{"formula": "LaZrNi₂P₂", "sg": "P-3m1", "xc": "DFT (r2SCAN)", "imaginary part of the interband dielectric function at 0.5 eV": 21, "imaginary part of the interband dielectric function at 0.75 eV": 20, "imaginary part of the interband dielectric function at 1 eV": 19, "imaginary part of the interband dielectric function at 1.25 eV": 20, "imaginary part of the interband dielectric function at 1.5 eV": 15, "imaginary part of the interband dielectric function at 2 eV": 13}
{"formula": "(NH₄)₂PtCl₆", "sg": "Fm-3m", "xc": "r2SCAN+rVV10", "cohesive energy including spin-orbit coupling [eV/atom]": 3.20}
{"formula": "ZrNi₉Al₂", "sg": "P4/mmm", "xc": "DFT (r2SCAN)", "atomic volume [Å^3/atom]": 12}
{"formula": "BaFeO₃", "sg": "Cmcm", "xc": "r2SCAN+U", "shortest Fe–O bond length [angstrom]": 1.88, "shortest Ba–O bond length [angstrom]": 2.82}
{"formula": "InGe₆Te₈", "sg": "R-3", "xc": "r2SCAN+rVV10", "number of electrons in occupied 5s states per Te atom": 1.8, "occupied Te 5s band center relative to the Fermi level [eV]": -10.88, "number of electrons in occupied 5p states per Te atom": 4.1, "occupied Te 5p band center relative to the Fermi level [eV]": -2.47}
{"formula": "LaPd₂GeSb", "sg": "P4/nmm", "xc": "DFT (r2SCAN)", "shear modulus of elasticity [GPa]": 36.5, "modulus of elasticity in tension [GPa]": 98.5, "Poisson's ratio": 0.35, "density ρ [g/cm³]": 8.60, "bulk modulus B [GPa]": 110, "universal elastic anisotropy (AU)": 0.10}
{"formula": "Sr₂InGaTe₅", "sg": "Cmc2₁", "xc": "r2SCAN+rVV10", "enthalpy of formation [eV/atom]": -1.1}
{"formula": "DyCo(CN)₆", "sg": "P6₃/mmc", "xc": "DFT (r2SCAN)", "Pugh's ratio B/G": 3.57, "longitudinal sound velocity [km/s]": 6.21, "transverse sound velocity [km/s]": 2.81, "Debye sound velocity vD [km/s]": 3.16, "Debye temperature [K]": 336, "theoretical minimum κL [W/(m K)]": 0.84}
{"formula": "Sr2Cu2CoO2S2", "sg": "I4/mmm", "xc": "DFT (r2SCAN)", "O-site Vzz [×10²¹ V/m²]": 5.45, "η of the EFG at O": 0.77, "unsigned quadrupole coupling constant (QCC) of O [MHz]": 3.38, "O NQR frequency ν_NQR (highest line) [MHz]": 0.928, "S-site Vzz [×10²¹ V/m²]": 0.90, "η of the EFG at S": 0.96}
{"formula": "YScCu10", "sg": "Pmmm", "xc": "DFT (r2SCAN)", "Y-site Vzz [×10²¹ V/m²]": 6.57, "η of the EFG at Y": 0.03, "Sc-site Vzz [×10²¹ V/m²]": 3.87, "η of the EFG at Sc": 0.08, "unsigned quadrupole coupling constant (QCC) of Sc [MHz]": 20.6, "Sc NQR frequency ν_NQR (highest line) [MHz]": 4.41}
{"formula": "Ba₃As₂", "sg": "P-3m1", "xc": "r2SCAN+rVV10", "stiffness coefficient c11 [GPa]": 58.2, "stiffness coefficient c12 [GPa]": 31.4, "stiffness coefficient c13 [GPa]": 22.6, "stiffness coefficient c33 [GPa]": 42.7, "stiffness coefficient c44 [GPa]": 20.4, "stiffness coefficient c14 [GPa]": -5.5}
{"formula": "Pb₆Bi₂Se₂S₇", "sg": "R-3m", "xc": "r2SCAN+rVV10", "shortest Bi–Se bond length [angstrom]": 2.85, "shortest Pb–S bond length [angstrom]": 2.96}